r²SCAN+D4 run on LiAl3, (111) surface slab, thickness ~12 Å, In replacing the outermost Al atoms finished: DOS near EF (about ±0.2 eV) = 0.380 states/eV per atom
DFT-r2SCAN run on In2SeS (space group R3m), sheet, 4 layers (remark: doubtful) finished: electron affinity = 4.45 eV